MgYCu (Pbcm, no. 57), indium at the magnesium position (In_Mg), 1 out of 8 / AM05 / density of states within about 0.4 eV of the Fermi energy: 0.706 states/eV per atom
Cd6HgSe3Te4 (Imm2, no. 44), sulfur at the tellurium position (S_Te) (site 1 of 4), 1 out of 8 / vdW-DF2 / computed HOMO-LUMO gap: 0.000 eV
AuPd2InSn2 (P-3m1), (11-20) surface, 9.1 Å film / r2SCAN meta-GGA / density of states within about 0.2 eV of the Fermi energy: 0.404 states/eV per atom
Hf2SnGeO8 (Cmm2, no. 35), titanium at the tin position (Ti_Sn), 1 out of 4 / r2SCAN meta-GGA / substitutional energy: -4.42 eV
CaLaPt4Sn2 (P-6m2, no. 187) / HSE06 hybrid DFT / density of states within about 0.4 eV of the Fermi energy: 0.411 states/eV per atom
BaSr2LaRuZnO8 (Amm2, no. 38) / r2SCAN meta-GGA / enthalpy of formation: -2.60 eV atom⁻¹
CsRbH2Br2Cl2 (C2, no. 5) / AM05 (remark: doubtful: it includes the strain energy of another functional's geometry) / mixing energy relative to CsRbH2Cl4 and CsRbH2Br4 in the I422 structure: 1.838 meV per atom
NbO2I (Pnma, no. 62) / r2SCAN+D3(BJ) / optical transition energy (median): 5.229 eV
B-type yttrium sesquioxide / TM (remark: doubtful: it includes the strain energy of another functional's geometry) / enthalpy of formation: -3.67 eV atom⁻¹; vs experimental value: Y2O3 (C): formation enthalpy -1905.3 kJ/mol (298 K)
Fe6Pt3PdNi2 (P4/mmm, no. 123) / DFT-LDA / density of states within about 0.4 eV of the Fermi energy: 0.985 states/eV per atom / spin polarization ratio near the Fermi energy: -24.13 % / maximum local spin moment: 2.639 μB
K2YBiS4 (P2/m, no. 10), neutral interstitial yttrium (Y_i), 32-atom host supercell, chemical potentials taken from the elemental phases / DFT (PBEsol) / ΔEf: -0.29 eV
Cd2Hg2S3Te (Pm, no. 6), neutral tellurium-on-sulfur antisite defect (Te_S) (site 2 of 3), 32-atom simulation cell / r2SCAN0 / computed largest gap near EF: 1.475 eV / computed HOMO-LUMO gap: 1.475 eV